Q: What does r²SCAN give for a Ga–Hf defect pair (Ga(Al)–Hf(Al)) in sapphire (Al2O3) (defect charge of +1) (remark: such values missed their lab check, which had only other elements)?
A: The mean initial-state Al 2p binding energy shift of 3 atoms at 2.9 Å from the defect centre, relative to the pristine crystal is 0.38 eV and the mean initial-state Al 2p binding energy shift of 2 atoms at 3.0 Å from the defect centre, relative to the pristine crystal is 0.48 eV.